Relaxed structures from a DFT study of SiH3SiHSiH3 adsorbed on Ni/Si-terminated NiSi(111) precovered with 8.6 CO per nm²

They can include metastable forms and reference structures, such as a clean host or a free molecule. Learned potentials proposed many of the starting structures, and made any amorphous part.

A slab (C10H7Ni42O10Si51), relaxed in rev-vdW-DF2 with the first 51 atoms held:
120
Lattice="12.2077 0 0 -3.6401 9.4845 0 0 0 27.5" pbc="T T F"
Si 10.925 0.632 6
Si 5.643 3.794 6
Si 0.36 6.955 6
Ni 10.224 2.833 6.214
Ni 4.942 5.995 6.214
Ni -0.341 9.156 6.214
Si 5.426 0.475 6.349
Si 0.144 3.637 6.349
Si 7.069 6.798 6.349
Si 1.746 1.488 6.425
Si 8.671 4.65 6.425
Si 3.389 7.811 6.425
Ni 3.874 2.291 6.56
Ni -1.409 5.453 6.56
Ni 5.516 8.614 6.56
Si 8.455 1.331 6.774
Si 3.172 4.492 6.774
Si -2.11 7.654 6.774
Ni 6.365 2.25 7.511
Ni 1.083 5.412 7.511
Ni 8.008 8.573 7.511
Ni -0.119 1.743 7.78
Ni 6.806 4.905 7.78
Ni 1.523 8.066 7.78
Si 9.998 2.662 8.517
Si 4.716 5.824 8.517
Si -0.567 8.985 8.517
Ni 2.372 1.702 8.731
Ni 9.297 4.863 8.731
Ni 4.015 8.025 8.731
Si 6.102 0.357 8.942
Si 4.499 2.505 8.866
Si 0.82 3.518 8.942
Si -0.783 5.667 8.866
Si 7.745 6.68 8.942
Si 6.142 8.828 8.866
Ni 8.229 1.16 9.077
Ni 2.947 4.321 9.077
Ni -2.336 7.483 9.077
Si 0.603 0.2 9.291
Si 7.528 3.361 9.291
Si 2.246 6.522 9.291
Ni 10.721 1.119 10.028
Ni 5.438 4.28 10.028
Ni 0.156 7.441 10.028
Ni 4.236 0.612 10.296
Ni -1.046 3.773 10.296
Ni 5.879 6.934 10.296
Si 2.147 1.531 11.033
Si 9.072 4.692 11.033
Si 3.789 7.854 11.033
Ni 8.353 6.868 11.19
Ni 6.705 0.593 11.274
Si 8.86 1.395 11.349
Ni 1.396 3.735 11.273
Si 5.219 2.423 11.427
Si 3.564 4.563 11.353
Si -1.713 7.663 11.399
Si 6.871 8.712 11.421
Ni 7.327 3.207 11.631
Si -0.1 5.518 11.567
Ni 2.019 6.326 11.556
Ni -3.236 9.469 11.627
Si -0.301 2.22 11.844
Si 1.319 8.556 11.837
Si 6.519 5.421 11.871
Ni 3.313 2.649 12.611
Ni 9.773 3.107 12.582
Ni 4.989 8.946 12.62
Ni -0.773 9.473 12.573
Ni 4.332 6.313 12.731
Ni -1.995 5.713 12.865
Si 8.181 6.601 13.491
Si 6.522 0.384 13.6
Si 1.147 3.505 13.742
Ni 5.965 2.64 13.812
Si 8 3.914 13.844
Ni 7.477 8.827 13.835
Si 1.005 0.445 13.932
Si 9.569 1.174 13.915
Si 4.24 4.314 13.909
Si 2.412 6.718 13.936
Si -1.061 7.543 13.898
Si 3.966 1.265 14.204
Ni -0.582 2.024 14.18
Ni 0.291 5.689 14.151
Ni 1.086 8.584 14.243
Ni 6.211 5.421 14.279
Si 5.455 7.587 14.289
C 8.101 0.153 14.545
C 2.817 3.254 14.549
Si -1.408 4.111 14.479
C -1.951 8.616 15.272
O 3.16 2.168 15.418
C 9.141 4.25 15.499
O 4.683 8.581 15.469
C 6.275 2.446 15.558
C 7.473 8.492 15.586
C 2.927 6.401 15.727
C 0.167 5.911 15.928
C 1.185 8.802 16.02
C 6.172 5.471 16.078
Si -0.49 2.36 16.52
O -1.922 8.573 16.47
O 8.814 4.507 16.617
O 6.392 2.299 16.694
O 7.526 8.24 16.71
H -0.821 3.82 16.767
O 3.172 6.255 16.841
O 0.139 6.128 17.058
O 1.352 8.997 17.139
H 8.842 1.039 17.212
O 6.042 5.521 17.216
H 2.293 3.656 17.478
Si 1.467 2.469 17.846
H 2.296 1.24 17.949
Si 10.032 1.526 17.97
H 10.566 0.412 18.805
H 9.631 2.656 18.857
H 0.852 2.75 19.185

A slab (C10H7Ni42O10Si51), relaxed in rev-vdW-DF2 with the first 51 atoms held:
120
Lattice="12.2077 0 0 -3.6401 9.4845 0 0 0 27.5" pbc="T T F"
Si 10.925 0.632 6
Si 5.643 3.794 6
Si 0.36 6.955 6
Ni 10.224 2.833 6.214
Ni 4.942 5.995 6.214
Ni -0.341 9.156 6.214
Si 5.426 0.475 6.349
Si 0.144 3.637 6.349
Si 7.069 6.798 6.349
Si 1.746 1.488 6.425
Si 8.671 4.65 6.425
Si 3.389 7.811 6.425
Ni 3.874 2.291 6.56
Ni -1.409 5.453 6.56
Ni 5.516 8.614 6.56
Si 8.455 1.331 6.774
Si 3.172 4.492 6.774
Si -2.11 7.654 6.774
Ni 6.365 2.25 7.511
Ni 1.083 5.412 7.511
Ni 8.008 8.573 7.511
Ni -0.119 1.743 7.78
Ni 6.806 4.905 7.78
Ni 1.523 8.066 7.78
Si 9.998 2.662 8.517
Si 4.716 5.824 8.517
Si -0.567 8.985 8.517
Ni 2.372 1.702 8.731
Ni 9.297 4.863 8.731
Ni 4.015 8.025 8.731
Si 6.102 0.357 8.942
Si 4.499 2.505 8.866
Si 0.82 3.518 8.942
Si -0.783 5.667 8.866
Si 7.745 6.68 8.942
Si 6.142 8.828 8.866
Ni 8.229 1.16 9.077
Ni 2.947 4.321 9.077
Ni -2.336 7.483 9.077
Si 0.603 0.2 9.291
Si 7.528 3.361 9.291
Si 2.246 6.522 9.291
Ni 10.721 1.119 10.028
Ni 5.438 4.28 10.028
Ni 0.156 7.441 10.028
Ni 4.236 0.612 10.296
Ni -1.046 3.773 10.296
Ni 5.879 6.934 10.296
Si 2.147 1.531 11.033
Si 9.072 4.692 11.033
Si 3.789 7.854 11.033
Ni 1.446 3.713 11.221
Ni 6.668 0.565 11.309
Ni 8.346 6.912 11.261
Si 8.835 1.346 11.396
Si 5.163 2.395 11.399
Si 3.566 4.514 11.39
Si -0.04 5.559 11.429
Si -1.696 7.754 11.355
Ni 7.322 3.152 11.538
Si 6.828 8.722 11.459
Ni 0.374 0.02 11.636
Ni 2.054 6.355 11.673
Si -0.341 2.261 11.846
Si 6.643 5.363 11.816
Si 1.298 8.578 11.924
Ni 4.574 6.23 12.505
Ni 9.772 3.154 12.555
Ni -1.938 5.796 12.606
Ni 2.766 0.02 12.725
Ni 4.93 8.9 12.737
Ni 3.316 2.607 12.825
Si 1.304 3.465 13.545
Ni 5.799 2.534 13.578
Si 8.131 6.652 13.591
Si 6.424 0.36 13.729
Si 7.828 3.535 13.803
Si 0.923 0.595 13.914
Si 9.513 1.217 13.871
Si 4.31 4.31 13.935
Ni 0.551 5.71 13.866
Si 2.688 6.78 13.9
Si -1.105 7.489 13.903
Ni 7.417 8.908 13.923
Si -1.457 4.395 14.24
Ni 6.4 5.266 14.214
Ni -0.628 2.268 14.263
Si 5.651 7.438 14.28
Ni 0.872 8.409 14.267
C 3.689 8.345 14.43
Si 4.111 1.229 14.513
C 9.696 6.415 14.544
C 8.371 2.189 15.152
C 3.322 5.39 15.225
O 9.933 5.324 15.43
O 4.598 8.093 15.484
C 0.496 5.412 15.625
C 1.451 0.253 15.676
C 7.463 8.69 15.694
C -0.837 2.305 16.041
C 6.63 5.229 15.993
C 0.804 8.26 16.045
O 8.259 2.166 16.349
H 4.924 3.419 16.393
O 3.296 5.454 16.424
Si 4.398 2.064 16.751
O 0.468 5.211 16.758
O 7.474 8.498 16.831
O -2.006 9.462 16.785
O 6.874 5.256 17.113
O 11.206 2.288 17.177
O 0.654 8.092 17.173
H 6.924 0.06 17.364
H 1.46 3.047 17.64
Si 6.055 1.025 18.094
Si 2.694 2.548 18.297
H 6.846 2.119 18.723
H 2.37 1.356 19.131
H 5.306 0.295 19.16
H 3.268 3.62 19.164

A slab (C10H7Ni42O10Si51), relaxed in rev-vdW-DF2 with the first 51 atoms held:
120
Lattice="12.2077 0 0 -3.6401 9.4845 0 0 0 27.5" pbc="T T F"
Si 10.925 0.632 6
Si 5.643 3.794 6
Si 0.36 6.955 6
Ni 10.224 2.833 6.214
Ni 4.942 5.995 6.214
Ni -0.341 9.156 6.214
Si 5.426 0.475 6.349
Si 0.144 3.637 6.349
Si 7.069 6.798 6.349
Si 1.746 1.488 6.425
Si 8.671 4.65 6.425
Si 3.389 7.811 6.425
Ni 3.874 2.291 6.56
Ni -1.409 5.453 6.56
Ni 5.516 8.614 6.56
Si 8.455 1.331 6.774
Si 3.172 4.492 6.774
Si -2.11 7.654 6.774
Ni 6.365 2.25 7.511
Ni 1.083 5.412 7.511
Ni 8.008 8.573 7.511
Ni -0.119 1.743 7.78
Ni 6.806 4.905 7.78
Ni 1.523 8.066 7.78
Si 9.998 2.662 8.517
Si 4.716 5.824 8.517
Si -0.567 8.985 8.517
Ni 2.372 1.702 8.731
Ni 9.297 4.863 8.731
Ni 4.015 8.025 8.731
Si 6.102 0.357 8.942
Si 4.499 2.505 8.866
Si 0.82 3.518 8.942
Si -0.783 5.667 8.866
Si 7.745 6.68 8.942
Si 6.142 8.828 8.866
Ni 8.229 1.16 9.077
Ni 2.947 4.321 9.077
Ni -2.336 7.483 9.077
Si 0.603 0.2 9.291
Si 7.528 3.361 9.291
Si 2.246 6.522 9.291
Ni 10.721 1.119 10.028
Ni 5.438 4.28 10.028
Ni 0.156 7.441 10.028
Ni 4.236 0.612 10.296
Ni -1.046 3.773 10.296
Ni 5.879 6.934 10.296
Si 2.147 1.531 11.033
Si 9.072 4.692 11.033
Si 3.789 7.854 11.033
Ni 8.372 6.869 11.171
Ni 6.726 0.575 11.321
Ni 1.382 3.76 11.314
Si 3.552 4.531 11.34
Si 8.882 1.384 11.374
Si 5.225 2.394 11.421
Si -1.715 7.656 11.432
Si -0.141 5.569 11.455
Si 6.896 8.68 11.488
Ni 0.406 -0.001 11.58
Ni 7.336 3.164 11.622
Ni 2.03 6.363 11.561
Si 6.614 5.406 11.819
Si -0.305 2.236 11.888
Si 1.294 8.559 11.876
Ni 3.34 2.607 12.613
Ni 9.781 3.178 12.647
Ni 4.44 6.264 12.565
Ni -0.825 9.46 12.596
Ni 4.99 8.892 12.659
Ni -2.009 5.73 12.939
Si 8.16 6.714 13.478
Ni 0.602 5.873 13.632
Si 6.658 0.23 13.709
Si 1.17 3.611 13.696
Si 9.528 1.216 13.845
Ni 5.854 2.549 13.846
Si 0.858 0.372 13.873
Si 7.831 3.684 13.864
Si 4.235 4.321 13.873
Si 2.619 6.808 13.93
Si -1.026 7.503 13.974
Ni 7.252 8.827 14.049
Ni 6.284 5.337 14.167
Si 3.848 1.215 14.254
Ni -0.565 2.142 14.269
C 10.007 4.203 14.347
Si 5.362 7.452 14.301
Ni 1.053 8.54 14.271
C 2.801 3.263 14.524
C 8.004 0.891 15.067
Si -0.598 4.708 15.091
O 8.917 3.966 15.174
C -2.08 8.56 15.266
O 3.041 2.19 15.429
C 5.797 2.481 15.629
C 3.907 7.268 15.563
C 7.14 8.626 15.836
C -0.433 1.945 16.048
C 6.376 5.419 15.953
C 1.046 8.664 16.067
O 8.049 0.781 16.267
O -2.148 8.584 16.462
O 3.659 7.316 16.72
O 5.785 2.468 16.779
H 2.63 4.702 16.994
O 7.111 8.458 16.973
O 6.429 5.467 17.098
O -0.226 1.713 17.156
O 1.038 8.818 17.203
Si -0.501 5.107 17.416
H -0.613 6.601 17.446
H 9.475 2.874 18.03
Si 1.678 4.542 18.133
H 8.75 5.162 18.491
H 1.717 3.135 18.618
Si 9.878 4.194 18.588
H 2.054 5.475 19.234
H 10.272 4.035 20.02

A slab (C10H7Ni42O10Si51), relaxed in rev-vdW-DF2 with the first 51 atoms held:
120
Lattice="12.2077 0 0 -3.6401 9.4845 0 0 0 27.5" pbc="T T F"
Si 10.925 0.632 6
Si 5.643 3.794 6
Si 0.36 6.955 6
Ni 10.224 2.833 6.214
Ni 4.942 5.995 6.214
Ni -0.341 9.156 6.214
Si 5.426 0.475 6.349
Si 0.144 3.637 6.349
Si 7.069 6.798 6.349
Si 1.746 1.488 6.425
Si 8.671 4.65 6.425
Si 3.389 7.811 6.425
Ni 3.874 2.291 6.56
Ni -1.409 5.453 6.56
Ni 5.516 8.614 6.56
Si 8.455 1.331 6.774
Si 3.172 4.492 6.774
Si -2.11 7.654 6.774
Ni 6.365 2.25 7.511
Ni 1.083 5.412 7.511
Ni 8.008 8.573 7.511
Ni -0.119 1.743 7.78
Ni 6.806 4.905 7.78
Ni 1.523 8.066 7.78
Si 9.998 2.662 8.517
Si 4.716 5.824 8.517
Si -0.567 8.985 8.517
Ni 2.372 1.702 8.731
Ni 9.297 4.863 8.731
Ni 4.015 8.025 8.731
Si 6.102 0.357 8.942
Si 4.499 2.505 8.866
Si 0.82 3.518 8.942
Si -0.783 5.667 8.866
Si 7.745 6.68 8.942
Si 6.142 8.828 8.866
Ni 8.229 1.16 9.077
Ni 2.947 4.321 9.077
Ni -2.336 7.483 9.077
Si 0.603 0.2 9.291
Si 7.528 3.361 9.291
Si 2.246 6.522 9.291
Ni 10.721 1.119 10.028
Ni 5.438 4.28 10.028
Ni 0.156 7.441 10.028
Ni 4.236 0.612 10.296
Ni -1.046 3.773 10.296
Ni 5.879 6.934 10.296
Si 2.147 1.531 11.033
Si 9.072 4.692 11.033
Si 3.789 7.854 11.033
Ni 1.431 3.699 11.173
Ni 6.689 0.564 11.269
Ni 8.349 6.922 11.255
Si -1.704 7.747 11.347
Si 8.85 1.398 11.361
Si 3.566 4.473 11.401
Si -0.065 5.542 11.414
Si 6.862 8.752 11.444
Si 5.181 2.363 11.564
Ni 7.295 3.17 11.578
Ni 2.035 6.295 11.599
Ni 0.401 0.049 11.651
Si 6.622 5.395 11.847
Si 1.328 8.532 11.832
Si -0.409 2.256 11.877
Ni 4.508 6.275 12.539
Ni 9.647 3.136 12.643
Ni -1.949 5.799 12.602
Ni 4.979 8.994 12.623
Ni -0.799 9.451 12.637
Ni 3.292 2.545 12.886
Si 1.249 3.451 13.472
Si 8.128 6.788 13.582
Si 6.408 0.353 13.657
Ni 0.51 5.646 13.824
Si 2.645 6.699 13.848
Ni 7.507 9.034 13.844
Si 1.035 0.811 13.851
Si 7.736 3.612 13.878
Si 4.23 4.377 13.911
Si -1.016 7.498 13.861
Ni 5.606 2.549 14.074
Ni 1.088 8.292 14.137
Si 9.379 1.337 14.249
Ni 6.371 5.432 14.235
Si 5.554 7.573 14.204
Ni -0.746 2.323 14.283
Si -1.56 4.444 14.288
C 8.026 0.025 14.498
C -2.496 6.519 14.512
Si 3.905 0.966 14.609
C 3.326 5.466 15.262
O 4.691 8.439 15.404
C 2.159 1.303 15.454
C 8.551 2.66 15.519
O 9.903 5.469 15.452
C 0.483 5.417 15.591
C 7.793 8.87 15.592
H 1.436 7.789 15.726
C 5.543 2.737 15.858
C 6.567 5.587 16.014
C -0.711 2.42 16.091
O 1.84 1.745 16.521
O 3.34 5.503 16.46
Si 0.994 9.1 16.5
O 8.487 2.948 16.667
O 0.525 5.281 16.734
O 7.916 8.741 16.731
O 5.5 2.928 16.994
O 6.773 5.777 17.125
H -1.81 7.677 17.066
O -0.893 2.511 17.219
H 7.61 0.711 17.331
Si -0.74 8.312 17.889
Si 2.879 9.366 17.893
H 3.36 7.998 18.239
H -1.295 9.448 18.676
H -0.146 7.299 18.81
H 5.963 0.548 19.11

A slab (C10H7Ni42O10Si51), relaxed in rev-vdW-DF2 with the first 51 atoms held:
120
Lattice="12.2077 0 0 -3.6401 9.4845 0 0 0 27.5" pbc="T T F"
Si 10.925 0.632 6
Si 5.643 3.794 6
Si 0.36 6.955 6
Ni 10.224 2.833 6.214
Ni 4.942 5.995 6.214
Ni -0.341 9.156 6.214
Si 5.426 0.475 6.349
Si 0.144 3.637 6.349
Si 7.069 6.798 6.349
Si 1.746 1.488 6.425
Si 8.671 4.65 6.425
Si 3.389 7.811 6.425
Ni 3.874 2.291 6.56
Ni -1.409 5.453 6.56
Ni 5.516 8.614 6.56
Si 8.455 1.331 6.774
Si 3.172 4.492 6.774
Si -2.11 7.654 6.774
Ni 6.365 2.25 7.511
Ni 1.083 5.412 7.511
Ni 8.008 8.573 7.511
Ni -0.119 1.743 7.78
Ni 6.806 4.905 7.78
Ni 1.523 8.066 7.78
Si 9.998 2.662 8.517
Si 4.716 5.824 8.517
Si -0.567 8.985 8.517
Ni 2.372 1.702 8.731
Ni 9.297 4.863 8.731
Ni 4.015 8.025 8.731
Si 6.102 0.357 8.942
Si 4.499 2.505 8.866
Si 0.82 3.518 8.942
Si -0.783 5.667 8.866
Si 7.745 6.68 8.942
Si 6.142 8.828 8.866
Ni 8.229 1.16 9.077
Ni 2.947 4.321 9.077
Ni -2.336 7.483 9.077
Si 0.603 0.2 9.291
Si 7.528 3.361 9.291
Si 2.246 6.522 9.291
Ni 10.721 1.119 10.028
Ni 5.438 4.28 10.028
Ni 0.156 7.441 10.028
Ni 4.236 0.612 10.296
Ni -1.046 3.773 10.296
Ni 5.879 6.934 10.296
Si 2.147 1.531 11.033
Si 9.072 4.692 11.033
Si 3.789 7.854 11.033
Ni 6.73 0.561 11.193
Ni 8.349 6.867 11.181
Ni 1.397 3.755 11.304
Si 3.555 4.555 11.34
Si 8.866 1.424 11.366
Si 5.229 2.393 11.447
Si -0.122 5.574 11.438
Si -1.729 7.684 11.377
Si 6.845 8.68 11.539
Ni 2.02 6.373 11.573
Ni -3.261 9.476 11.551
Ni 7.319 3.186 11.665
Si -0.298 2.223 11.855
Si 6.587 5.412 11.864
Si 1.293 8.566 11.868
Ni 3.34 2.654 12.616
Ni 9.813 3.21 12.613
Ni -0.853 9.445 12.562
Ni 4.385 6.247 12.655
Ni -2.016 5.833 12.786
Ni 4.923 8.987 12.756
Si 6.529 0.334 13.505
Si 8.179 6.737 13.516
Si 1.081 3.635 13.693
Ni 0.45 5.817 13.677
Si 0.834 0.346 13.826
Si 9.51 1.255 13.845
Ni 5.751 2.577 13.876
Si 7.923 3.633 13.941
Si 2.521 6.721 14
Si -1.09 7.522 13.978
Si 4.133 4.426 14.141
Ni 7.212 8.861 14.095
Si 3.791 1.2 14.21
Ni -0.569 2.102 14.193
Ni 6.364 5.333 14.215
Ni 1.002 8.539 14.24
Si 5.349 7.454 14.314
Si -1.344 4.398 14.447
C 2.689 3.176 14.475
C 8.507 2.189 15.217
C -2.104 8.611 15.259
O 2.919 2.108 15.384
C 3.918 7.53 15.605
C 5.707 2.451 15.654
C 7.103 8.787 15.895
C -0.248 2.068 15.954
C 3.731 4.923 15.989
C 6.527 5.493 15.99
C 0.962 8.767 16.024
O 8.47 1.984 16.401
H 9.494 6.223 16.506
O -2.153 8.707 16.453
Si -1.875 4.996 16.702
O 3.655 7.901 16.695
O 5.706 2.381 16.803
H 1.133 6.149 16.779
O 0.09 2.032 17.05
O 7.041 8.735 17.041
O 3.469 4.731 17.095
O 6.655 5.635 17.124
O 0.885 9.001 17.144
Si 0.129 5.644 17.759
H 0.701 4.451 18.449
H 7.888 3.648 18.462
Si 9.368 3.765 18.482
H 10.028 2.444 18.662
H -0.175 6.706 18.762
H 9.756 4.644 19.632

A slab (C10Ni42O10Si48), relaxed in rev-vdW-DF2 with the first 51 atoms held:
110
Lattice="12.2077 0 0 -3.6401 9.4845 0 0 0 27.5" pbc="T T F"
Si 10.925 0.632 6
Si 5.643 3.794 6
Si 0.36 6.955 6
Ni 10.224 2.833 6.214
Ni 4.942 5.995 6.214
Ni -0.341 9.156 6.214
Si 5.426 0.475 6.349
Si 0.144 3.637 6.349
Si 7.069 6.798 6.349
Si 1.746 1.488 6.425
Si 8.671 4.65 6.425
Si 3.389 7.811 6.425
Ni 3.874 2.291 6.56
Ni -1.409 5.453 6.56
Ni 5.516 8.614 6.56
Si 8.455 1.331 6.774
Si 3.172 4.492 6.774
Si -2.11 7.654 6.774
Ni 6.365 2.25 7.511
Ni 1.083 5.412 7.511
Ni 8.008 8.573 7.511
Ni -0.119 1.743 7.78
Ni 6.806 4.905 7.78
Ni 1.523 8.066 7.78
Si 9.998 2.662 8.517
Si 4.716 5.824 8.517
Si -0.567 8.985 8.517
Ni 2.372 1.702 8.731
Ni 9.297 4.863 8.731
Ni 4.015 8.025 8.731
Si 6.102 0.357 8.942
Si 4.499 2.505 8.866
Si 0.82 3.518 8.942
Si -0.783 5.667 8.866
Si 7.745 6.68 8.942
Si 6.142 8.828 8.866
Ni 8.229 1.16 9.077
Ni 2.947 4.321 9.077
Ni -2.336 7.483 9.077
Si 0.603 0.2 9.291
Si 7.528 3.361 9.291
Si 2.246 6.522 9.291
Ni 10.721 1.119 10.028
Ni 5.438 4.28 10.028
Ni 0.156 7.441 10.028
Ni 4.236 0.612 10.296
Ni -1.046 3.773 10.296
Ni 5.879 6.934 10.296
Si 2.147 1.531 11.033
Si 9.072 4.692 11.033
Si 3.789 7.854 11.033
Ni 6.728 0.559 11.198
Ni 8.345 6.877 11.174
Ni 1.414 3.744 11.275
Si 3.561 4.553 11.342
Si 8.866 1.411 11.367
Si 5.228 2.393 11.448
Si -1.735 7.691 11.367
Si -0.114 5.56 11.461
Si 6.834 8.688 11.543
Ni 0.37 0.004 11.567
Ni 2.027 6.372 11.573
Ni 7.318 3.18 11.651
Si -0.299 2.229 11.856
Si 6.589 5.412 11.855
Si 1.293 8.562 11.868
Ni 3.345 2.648 12.624
Ni 9.826 3.19 12.568
Ni -0.857 9.444 12.57
Ni 4.395 6.243 12.657
Ni -2.026 5.824 12.785
Ni 4.919 9.015 12.779
Si 6.523 0.336 13.514
Si 8.17 6.768 13.494
Si 1.113 3.633 13.662
Ni 0.468 5.833 13.698
Si 0.848 0.346 13.867
Si 9.488 1.296 13.904
Ni 5.775 2.581 13.878
Si 7.96 3.687 13.89
Si 2.551 6.724 14.005
Si -1.091 7.525 13.95
Ni 7.213 8.888 14.086
Si 3.797 1.192 14.224
Ni -0.566 2.113 14.196
Si 4.157 4.424 14.161
Ni 6.375 5.335 14.208
Ni 1.004 8.522 14.244
Si 5.375 7.45 14.307
Si -1.272 4.439 14.423
C 2.707 3.181 14.476
C 8.588 2.382 15.286
C -2.135 8.524 15.271
O 2.931 2.116 15.392
C 5.753 2.366 15.647
C 3.955 7.543 15.607
C 7.084 8.807 15.885
C -0.352 2.188 15.983
C 3.705 4.951 15.999
C 6.676 5.395 15.975
C 0.924 8.558 16.042
O 8.598 2.338 16.481
O -2.246 8.506 16.462
O 3.697 7.94 16.688
O 5.75 2.217 16.788
O 6.995 8.749 17.029
O -0.125 2.239 17.105
O 3.365 4.801 17.089
O 6.948 5.434 17.089
O 0.806 8.578 17.181
